formula	space group	case	functional	remark	result
polar orthorhombic hafnium(IV) oxide	Pca2$_1$	$\mathrm{H_{i}}$-$\mathrm{Al_{Hf}}$, charge +1, spin 1/2, about C1 symmetry, nucleus: O with 2 Hf at 2.04 to 2.13 Å and 1 O at 2.29 Å, with the most spin	DD-PBE0 on HSE06 geometries	a lower, rearranged state exists; the electron may be partly the host's own	isotropic hyperfine interaction with the oxygen-17 nucleus -40.6 MHz; ¹⁷O dipolar hyperfine coupling T (A∥ = a$_{iso}$ + 2T) -96.8 MHz; ¹⁷O NQCC -10.4 MHz; Voronoi atomic spin population ρ 0.612 electrons
near-interface oxygen vacancy in a-La$_2$O$_3$/a-HfO$_2$	-	0.4 Å deep in the a-La$_2$O$_3$ layer measured from interface 2, bonded to 1 Hf and 3 La	HSE06	one site in one model; the glass itself may hold the carrier; this method missed its lab check	E(+1/0) − E$_V$, with E$_V$ of amorphous La$_2$O$_3$ 3.80 eV; E$_c$ − E(+1/0), amorphous La$_2$O$_3$ 0.92 eV; E(+1/0) − E$_V$, with E$_V$ of amorphous HfO$_2$ 4.54 eV; E$_c$ − E(+1/0), amorphous HfO$_2$ 1.01 eV
amorphous In-Ga oxide (In:Ga = 2:1)	-	O atom (of a hydroxyl; neighbours Ga at 1.91 Å (which has 5 O), In at 2.32 Å (6 O); H at 0.973 Å; 0.97 Å from the defect) at interstitial H (charge +1; as a hydroxyl; nearest metals Ga at 2.4 Å, In at 2.7 Å, Ga at 2.8 Å, Ga at 3.0 Å and In at 3.2 Å), 1 eV broadening, energy scale calibrated to ZnO's measured peak	r2SCAN with half a core hole	such values missed their lab check; a learned potential made the glass	photon energy at which the O K-edge absorption cross section first reaches 0.25 Mb 533.76 eV; intensity-weighted mean energy of the O K-edge absorption (528–548 eV) 539.96 eV; energy position of peak 1 of 2 in the O K-edge X-ray absorption near-edge structure 537.9 eV; O K-edge XAS peak position (peak 2 of 2) 542.6 eV
TiAl	P4/mmm	L10 structure, in uniaxial strain normal to (001), lateral lattice held	r2SCAN	run without spin, though a magnetic state lies lower at the highest stress; past the first instability in r2SCAN	σ$_{true}$ at 24% tensile strain 26.3 GPa; σ$_{true}$ at 27% tensile strain 27.5 GPa; σ$_{true}$ at 30% tensile strain 28.4 GPa; σ$_{true}$ at 33% tensile strain 28.9 GPa; σ$_{true}$ at 36% tensile strain 29.0 GPa; σ$_{true}$ at 39% tensile strain 28.7 GPa
Sn substituting for Al at the Σ5 (310)[001] symmetric tilt grain boundary in θ-CuAl2	-	1.1 at/nm² of solute	LAK + Landauer transport	the same calculation in r2SCAN missed its lab check on pure metals' clean boundaries; may include another fault beside the boundary; may not be converged	solute contribution to the specific grain boundary resistance 0.020 fΩ m²; Sharvin-corrected specific resistance 0.544 fΩ m²; mean electron reflectance 33.1 %; Landauer conductance per unit cross-sectional area 0.6088 ×10¹⁵ S/m²
gas-phase dissociative electron attachment e⁻ + W(C2Me2)(CO)5 → W(CO)5⁻ + MeC≡CMe	-	C2Me2: 2-butyne	PBE0-D3(BJ)//ωB97X-D3(BJ)	not checked against measurements	0 K thermochemical limit for the reaction -0.88 eV
RhAl (rhodium aluminide)	Pm$\bar{3}$m	Si randomly substituted for Al, 12% of Al sites, equivalent to 6.1 per 100 total lattice sites	PBEsol	-	density 8.25 g/cm3; ΔV/V$_0$ vs. the defect-free crystal with equal site count (uncertainty ≥ 0.5 percentage points) -0.2 %
beta-gallium sesquioxide	C2/m	$\mathrm{Li_{i}}$-$\mathrm{N_{O}}$, charge +1, spin 1/2, on the O site with 3 Ga at a mean 1.87 Å, about C1 symmetry, nucleus: Ga with 3 O at 1.83 to 1.86 Å and 1 N at 1.89 Å, 1.89 Å from the atom with the most spin	HSE06	the isotropic part lacks core polarization	Fermi contact term for ⁶⁹Ga -124 MHz; b(⁶⁹Ga) (axial hf term, A∥ = a + 2b) 2.91 MHz
interstitial O near the SiO$_2$/GaN interfaces on both polar faces	-	0.2 Å into the GaN from interface 1, the Ga face, (0001), of GaN against SiO2, bonded to 4 Ga at charge +2, bonded to 3 Ga at charge -2	r2SCAN	one site in one model; shallow levels aren't counted; includes a wider rearrangement of the stack; the defect moves or rebonds away from this site; its depth differs with its charge	lowest-energy charge state with the Fermi level at the GaN valence band edge 2 e; stable charge state for the Fermi level at the GaN conduction band minimum -2 e
polar orthorhombic ZrO$_2$ (space group Pca2_1) with 3.12% of the cations replaced by Ge and 3.12% by Ce	-	fully relaxed at zero stress, one Zr$_{30}$GeCeO$_{64}$ special quasirandom structure, uniform switching path that exchanges the polar and spacer layers	PBEsol	not checked against measurements	barrier height for polarization switching 23.8 meV per formula unit; energy difference between the reversed and initial states at fixed dopant positions 1.6 meV per formula unit; P$_s$ along c (ΔP/2) 48.6 μC/cm2
decomposition of adsorbed MoF$_5$ to adsorbed MoF$_4$ and adsorbed F on silicon-terminated Mo$_3$Si(110) with 17.7 preadsorbed silicon atoms per square nanometer	-	slab cell with a surface area of 1.35 nm²	RPBE//rev-vdW-DF2	the surface itself rearranges; the barrier may be too high, as the path starts above the reactants' lowest state; the search may have missed a lower arrangement of the layer; the barrier may be too low, as DFT didn't follow the whole path	activation energy (E$_a$) relative to the adsorbed reactant state 0.25 eV; activation energy of the reverse reaction from the separately adsorbed products 1.15 eV
cubic Y2O3	Ia-3	Ge on Y's site next to Si on Y's site, charge 0, C1 symmetry, local vibrational mode: the 3rd highest of 4, mainly a stretch of O-Si	r2SCAN	-	mode kinetic energy fraction on O at 1.69 Å from the defect's Si 0.56; KE(defect Si)/KE(mode) 0.34; angle of the mode eigenvector to a ⟨111⟩ axis at the defect's silicon atom 13 °
zinc-blende ZnS	-	point defect $\mathrm{Au_{Zn}}$, μ$_{tot}$(q = 0) = 1 μB, μ$_{tot}$(q = -1) = 0 μB	DD-r2SCAN	from an extrapolated curve; such barriers missed their lab check, and real ones can be far lower	classical thermal barrier for hole capture from the 1D configuration-coordinate model, starting charge state -1 1.03 eV
gas-phase protolysis Hf(N(CH3)2)3Cp + N2H4 → Hf(N(CH3)2)3(NH2NH) + CpH	-	-	transition-state theory with Eckart tunneling on PW6B95-D3(BJ)//ωB97X-D3(BJ)	the same calculation in ωB97M-V missed its lab check on rates	log10 k$_{HPL}$ at 100 °C (k in cm³/molecule/s) -26.9; log10 k$_{HPL}$ at 200 °C (k in cm³/molecule/s) -24.5; log10 k$_{HPL}$ at 300 °C (k in cm³/molecule/s) -22.8; log10 k$_{HPL}$ at 400 °C (k in cm³/molecule/s) -21.6
Hf$_{0.5}$Zr$_{0.5}$O$_2$ (polar orthorhombic Pca2₁) doped with Ho on 6.25% of the cation sublattice and charge-balanced by vacancies on 1.56% of O sites	-	unstressed, one Hf$_{15}$Zr$_{15}$Ho$_2$O$_{63}$ SQS, uniform polarization inversion, SA-type oxygen displacement across the cation planes, Pbcm structure on the path	LDA	the same calculation in r2SCAN+rVV10 missed its lab check; real films switch at far lower fields	theoretical intrinsic coercivity from the steepest slope of the polarization-reversal path, forward 18.2 MV/cm; intrinsic coercive field for backward switching, from the steepest slope of the energy path 16.6 MV/cm
reaction SiH3N(CH3)2* → SiH2N(CH3)2* + H* on Si-terminated PtSi(011) (axes b < a < c) precovered with 3.8 N(CH3)2 per nm²	-	slab cell with a surface area of 1.58 nm²	RPBE//rev-vdW-DF2	any barrier to entering the layer is left out	transition-state energy relative to the gas-phase reactant 2.07 eV